Q: What does r2SCAN give for Co on Ti's site in rutile TiO2 (P42/mnm) (net spin 4 μB at charge -1 and 3 μB at charge -2) (remark: the spin is unsure; a lower electronic state was found; depends on the cell's size; such values missed their lab check)?
A: The relaxation energy (charge -1, from the geometry of charge -2) is 0.60 eV, the Huang Rhys factor (charge -1, from the geometry of charge -2) is 9.2, the effective phonon energy (charge -1, along the -1/-2 configuration coordinate) is 53 meV, the relaxation energy (charge -2, from the geometry of charge -1) is 0.58 eV, the Huang Rhys factor (charge -2, from the geometry of charge -1) is 8.9 and the effective phonon energy (charge -2, along the -1/-2 configuration coordinate) is 53 meV.

Q: What does DD-RSH-CAM give for the point defect Niᵢ in hafnium silicate (No. 141) (remark: a lower state may be missing; less sure for a partly filled d or f shell; this method missed its lab check)?
A: The transition level above valence band (-1/-2) is 7.83 eV and the transition level below conduction band (-1/-2) is 1.07 eV.

Q: What does harmonic transition-state theory on rev-vdW-DF2 give for the surface reaction CH₃CH(CH₂)CH₃(a) → CH₃C(CH₂)CH₃(a) + H(a) on the Al termination of θ-CuAl₂(001) in the presence of preadsorbed N (8.2 atoms per nm²) (1.46 nm² cell) (remark: this method missed its lab check on clean surfaces' barriers; the surface itself rearranges; the layer rearranges into a higher form than its reference, and a lower one may exist; the layer has a lower arrangement that the search missed; the search may have missed a lower arrangement of the layer; may include a further rebuilding of the surface)?
A: The log10 of the forward rate constant in s⁻¹ (200 °C) is 4.4, the log10 of the forward rate constant in s⁻¹ (300 °C) is 5.8 and the log10 of the forward rate constant in s⁻¹ (400 °C) is 6.9.

Q: What does HSE06 give for a regular Si-Si bond with added H and F near the interface of SiO2 on Si(001) (model 3) (1.6 Å into the Si from interface 1) (remark: one site in one model; shallow levels aren't counted; its depth differs with its charge)?
A: The stable charge across the gap of Si is 0.00 e.

Q: What does PBEsol give for the band of the O-H stretch of hydrogen-bonded OH bonded to two Al (the 3rd highest in wavenumber of 4 such; one mode per cell) at the reacting site after the step O-H* + (O)2HfCl2* → (O)3HfCl* + HCl (earlier: HfCl4 binds at O-H and loses Cl as HCl, then the grafted group loses Cl as HCl to another O-H) on OH-terminated α-Al₂O₃(0001) with 15.3 bridging OH nm⁻² (1.4 nm² cell) (remark: not checked against measurements; the product may have lower forms; rough, from few k-points)?
A: The infrared intensity (per cell, summed over both in-plane directions) is 600 km/mol.

Q: What does HISS give for Zn_Si–Oᵢ in silicon (net spin 0 μB at charge 0 and 1 μB at charge -1, in a metastable form at charge 0) (remark: such values missed their lab check)?
A: The relaxation energy (charge 0, from the geometry of charge -1) is 0.38 eV, the Huang Rhys factor (charge 0, from the geometry of charge -1) is 26, the effective phonon energy (charge 0, along the 0/-1 configuration coordinate) is 14 meV, the relaxation energy (charge -1, from the geometry of charge 0) is 0.41 eV, the Huang Rhys factor (charge -1, from the geometry of charge 0) is 25 and the effective phonon energy (charge -1, along the 0/-1 configuration coordinate) is 16 meV.

Q: What does LAK on r²SCAN geometries give for anatase TiO2 (I41/amd) with Sn on 6.25% of the Ti sites (1.8×10²¹ cm⁻³) (periodic array of neutral dopants, at the undoped r2SCAN lattice, no spin-orbit coupling) (remark: not checked against measurements)?
A: The shift of the valence band edge on doping (aligned at the host's cores) is -0.021 eV, the spectral weight kept by the valence band edge is 99 %, the share of the valence band edge on Sn is 0.1 %, the shift of the conduction band edge on doping (aligned at the host's cores) is 0.060 eV, the spectral weight kept by the conduction band edge is 84 % and the share of the conduction band edge on Sn is 0.1 %.

Q: What does r2SCAN give for Al_Ga–Mg_Ga in monoclinic gallium oxide (charge -1, on the Ga site with 6 O at 1.94 to 2.08 Å)?
A: The Bader charge of Ga (one atom 2.9 Å from the defect's centre) is 1.90 e, the Bader charge of O (one atom 3.2 Å from the defect's centre) is -1.39 e, the Bader charge of O (mean over 2 atoms 3.3 Å from the defect's centre) is -1.36 e, the Bader charge of O (one atom 3.4 Å from the defect's centre) is -1.34 e, the Bader charge of Ga (one atom 4.0 Å from the defect's centre) is 2.00 e and the Bader charge of Ga (mean over 2 atoms 4.5 Å from the defect's centre) is 1.99 e.

Q: What does LDA give for perovskite BaZrO₃:Y,F (1 Y_Zr + 1 F_O per 8 f.u.) (lowest arrangement found, stress-free, space group Cm, pseudocubic axes a ≤ b ≤ c) (remark: not checked against measurements)?
A: The lattice constant a is 4.158 Å, the lattice constant b is 4.167 Å, the lattice constant c is 4.167 Å, the volume per formula unit is 72.22 Å³, the mean bond angle at the anions that join octahedra is 167.3 degrees and the largest deviation of a cell angle from 90° is 0.2 degrees.

Q: What does r²SCAN on HSE06 geometries give for F on O's site next to Mg on Zr's site in monoclinic ZrO2 (P21/c) (charge 0, spin 1/2, on the O site with 3 Zr at a mean 2.09 Å, about C1 symmetry, nucleus: Zr with 7 O at 2.03 to 2.26 Å, 2.2 Å from the atom with the most spin) (remark: this charge is never the stable one)?
A: The quadrupole coupling eQVzz/h of ⁹¹Zr is 13.5 MHz and the net spin on the atom (in its Voronoi cell) is -0.014 electrons.

Task: estimate the HSE06 result for H interstitial in amorphous Sn-Zn-O (Sn:Zn = 1:2) (mean over sites) (remark: a learned potential made the glass; not checked against measurements; some of its traps are shallow in r2SCAN, and may ionise in a larger cell).
Answer: energy as a hydroxyl beside two trapped electrons less that as a hydride (charge -1) -0.70 eV

Q: What does ωB97M(2) with measured sublimation enthalpies and rev-vdW-DF2's formation energy of the solid give for the reaction TiF4(g) + 3 SiH4(g) → TiSi2(s) + SiF4(g) + 6 H2(g) (remark: the same calculation in ωB97M-V missed its lab check)?
A: The reaction enthalpy at 298 K is -2.28 eV.

Q: What does harmonic transition-state theory on RPBE//rev-vdW-DF2 give for the reaction HCl* → Cl* + H* on Al-terminated γ-TiAl(110) precovered with 11.0 Cl per nm² (1.37 nm² cell) (remark: the surface itself rearranges; the layer rearranges into a lower form than its reference; the layer has a lower arrangement that the search missed; counts from the reactant's rearranged layer; the top may be too high, as its layer is in a higher form than the reactant's; may include a further rebuilding of the surface; the layer is metastable)?
A: The log10 of the forward rate constant in s⁻¹ (200 °C) is -21.8, the log10 of the forward rate constant in s⁻¹ (300 °C) is -16.1 and the log10 of the forward rate constant in s⁻¹ (400 °C) is -12.0.

Q: What does r²SCAN+rVV10 give for the ligand transfer F* + In(CH3)3 → CH3* + InF(CH3)2, which hands CH3 to a top Li atom (originally bonded to 5 F) on LiF(100) slab (1.18 nm² cell) (remark: not checked against measurements)?
A: The adsorption energy before reaction (negative if bound) is -0.79 eV.

Task: estimate the r2SCAN result for an O atom (bonded to 2 In and 1 Ga; 3.95 Å from the defect) at interstitial H (charge -1; as a hydroxyl; nearest metals In at 2.5 Å, In at 2.5 Å, In at 2.5 Å, Ga at 2.9 Å and Ga at 3.1 Å) in amorphous ternary oxide containing indium and gallium in a mole ratio of 1 to 2 (remark: not checked against measurements; a learned potential made the glass; metals trap two of the electrons, and in HSE06 such forms are almost never as stable as charge +1; includes a lasting rearrangement of the glass; without the cell's charged background, about 0.2 eV higher per unit of positive charge; with the core hole its sign may differ).
Answer: initial-state O 1s binding-energy shift (relative to its element's mean in the defect-free film) 0.00 eV and initial-state O 1s binding-energy shift (relative to the same atom without the defect) 0.13 eV

Task: estimate the r²SCAN+rVV10 result for In_6 on OH-covered monoclinic HfO₂(1̄11) (terminal OH: 2.3 nm⁻², bridging OH: 2.3 nm⁻²) (unreacted with the surface) (remark: this method missed its lab check; the flat form isn't level).
Answer: energy of the heaped or upright form less the flat-lying form -0.44 eV

Task: estimate the LAK on r²SCAN geometries result for InGaZnO4 (R3m) with Sb on 4% of the Zn sites (4.9×10²⁰ cm⁻³) (crystal with Ga and Zn in separate layers, periodic array of neutral dopants, at the undoped r2SCAN lattice, site symmetry m, no spin-orbit coupling) (remark: the same calculation in HSE06 missed its lab check).
Answer: Fermi level above the valence band edge 2.844 eV, rise of the absorption edge 0.868 eV, optical effective mass of the electrons 0.402 m_e and unscreened plasma energy 1.30 eV

Task: estimate the r²SCAN+rVV10 result for a single Mo adatom on TiN(111), with a full layer of NH in the places of the next N (remark: a lower site may have been missed; an idealized termination).
Answer: distance to the nearest H atom (at the easiest hop's saddle) 1.86 Å, height above the clean surface's outermost atom (at the easiest hop's saddle) -0.07 Å, Bader charge (at the easiest hop's saddle) 1.06 e and magnitude of its Hirshfeld spin moment (at the easiest hop's saddle) 0.00 μB

Task: estimate the DD-PBE0 on HSE06 geometries result for C on N's site next to Hf on Al's site in wurtzite AlN (P63mc) (charge -1, spin 1/2, about Cs symmetry, nucleus: Al with 4 N at 1.85 to 1.90 Å, 3.2 Å from the atom with the most spin, mean of 2 alike) (remark: the isotropic part lacks core polarization).
Answer: isotropic ²⁷Al hyperfine coupling a 22.2 MHz and axial ²⁷Al hyperfine coupling b (A∥ = a + 2b) 1.13 MHz

Q: What does RPBE//rev-vdW-DF2 give for the reaction Pt(CH3)2(CO)2* + O* → Pt(CH3)2(CO)* + CO2* on Pt(111)?
A: The activation barrier from the separately adsorbed reactants is 1.13 eV.

Task: estimate the r²SCAN+rVV10 result for one He atom in non-crystalline TiSi₂O₆ (at one cell's lowest site, centred 2.76 Å from the nearest atom of the undisturbed glass, closest contact He to O 2.84 Å, at rest) (remark: a learned potential made the glass; bonds of the glass change; counted from a lower form of the glass).
Answer: Bader charge of He -0.01 e, largest displacement of an atom of the glass 0.73 Å and strain energy of the glass 0.00 eV

Task: estimate the optB86b-vdW on r²SCAN geometries result for the point defect Bi_W in tungsten (No. 229) (remark: not checked against measurements).
Answer: solution energy (against bulk Bi) 3.75 eV

Q: What does r²SCAN+rVV10//rev-vdW-DF2 give for NH₃* → NH₂* + H* on Ru(0001) already carrying 5.9 × 10¹⁴ C₂H₅/cm² (1.02 nm² cell) (remark: the same calculation in rev-vdW-DF2 missed its lab check on clean surfaces' barriers)?
A: The activation barrier from the adsorbed reactant is 1.27 eV, the reverse activation barrier from the separately adsorbed products is 1.42 eV, the energy of the transition state relative to the gas-phase reactant is 0.65 eV and the energy of the transition state less that on the clean surface, both relative to the gas is 0.71 eV.

Task: estimate the r²SCAN+rVV10 result for a tetragonal P4mm PbTiO₃(001) ferroelectric capacitor with Cr(001) electrodes under short-circuit boundary conditions (17 cation planes thick, ending in PbO, bcc Cr strained to fit the film, abrupt single-domain model) (remark: this method missed its lab check; carriers spilled into the film in r2SCAN+rVV10, so barriers and fields reflect a pinned band edge, not the interface; electrons in the film probably pin an interface's barrier; includes any change in the interface's bonding).
Answer: change in the electron barrier on polarization switching (pointing away from the electrode minus toward it) -0.17 eV

Task: estimate the PBEsol on HSE06 geometries result for Cu on Ge's site in diamond-cubic Ge (Fd-3m) (at the measured lattice, charge -1, spin 1, about C3v symmetry, nucleus: Ge with 4 Ge at 2.45 to 2.46 Å, 6.15 Å from the atom with the most spin, mean of 6 alike) (remark: the ground state is unsure; probably depends on the cell's size; sensitive to the k-mesh; the isotropic part lacks core polarization).
Answer: isotropic ⁷³Ge hyperfine coupling a -2.45 MHz and axial ⁷³Ge hyperfine coupling b (A∥ = a + 2b) -0.87 MHz

Q: What does HSE06 give for interstitial O near the interface of SiO2 on the polar faces of GaN (6.2 Å into the amorphous SiO2 from interface 1, the Ga face, (0001), of GaN against SiO2, bonded to 1 O + 1 Si at charge +1, bonded to 1 Ga + 1 Si at charge -2) (remark: one site in one model; its depth differs with its charge)?
A: The net spin moment (charge state -2) is 0.00 μB, the length of the O atom's shortest bond, to Si (charge state -2) is 1.677 Å and the intrinsic atomic orbital (IAO) charge of the O atom (charge state -2) is -0.86 e.

Q: What does rev-vdW-DF2 give for an ordered monolayer of the phosphonic acid C10H6F17O3P (R-PO(OH)2 → RPO3H* + ½ H2, R = 1H,1H,2H,2H-perfluorodecyl) on bare RuAl(110) (2.28 molecules per nm², 2 per cell) (remark: this kind of calculation missed its lab check; r2SCAN+rVV10's magnetism here may be an artefact)?
A: The monolayer thickness (from the uncoated surface's top atom to the molecules', not counting H) is 11.5 Å.

Task: estimate the r2SCAN result for the Ga primary knock-on atom (PKA) in gallium phosphide (No. 216) (bonded to 4 P, 144-atom cell at 0 K, kicked along [-1 -0.72 0.65], 11° from pointing at a bonded neighbour, on a line that passes 0.5 Å from the P atom 2.3 Å ahead, one trajectory after a recoil of 17.2 eV) (remark: not checked against measurements).
Answer: energy stored in the relaxed damage 3.04 eV

Task: estimate the result of a mean-field microkinetic model on optB88-vdW//rev-vdW-DF2 (worse than guessing on published processes) for thermal ALD of Co on Co(0001) from Co(CH2CHCH2)(CO)3, then O3 (doses: 10 Pa for 2 s then 100 Pa for 10 s, with 5 s purges) (remark: this model missed its lab check; the growth of metal is probably false, as such processes give oxides; the model has no sink for the precursor's carbon, so any that stays limits growth; saturation is unsure, as dense layers rebuild the surface; self-limited growth, with solid Co3O4 favoured).
Answer: net Co growth per cycle (100 °C) 4.1 atoms/nm²

Q: What does RPBE on r²SCAN geometries give for W impurity in molybdenum monocarbide (No. 187) (rich limits set by the pure elements or spontaneous vacancies, ignoring other compounds) (remark: not checked against measurements)?
A: The equilibrium activation energy of diffusion as an interstitial, from its most stable site (Mo-rich) is 12.26 eV and the equilibrium activation energy of diffusion as an interstitial, from its most stable site (C-rich) is 12.63 eV.

Task: estimate the ωB97M-V/SMD//B3LYP-D4 with no outer waters result for aqueous [Mn(H3SiO4)(OH)(H2O)4] (octahedral, sextet, ligand bound by 1 O, protonated at O ×3; ligand, in any protonation state: silicate).
Answer: intrinsic atomic orbital charge on Mn 1.43 e, intrinsic atomic orbital charge on the H3SiO4 ligand -0.94 e, intrinsic atomic orbital charge on the hydroxide ligand -0.70 e, mean intrinsic atomic orbital charge per water ligand 0.05 e, intrinsic atomic orbital charge on the most positive H 0.427 e and spin population on Mn 4.78

Q: What does r²SCAN+rVV10//rev-vdW-DF2 give for SiH4 adsorbed on Si-terminated tetragonal MoSi2(112) precovered with 4.8 Cl per nm² (1.24 nm² cell) (remark: the same calculation in rev-vdW-DF2 missed its lab check on clean surfaces)?
A: The adsorption energy (negative if bound) is -0.22 eV and the change in adsorption energy from the clean surface (positive if weaker) is 0.00 eV.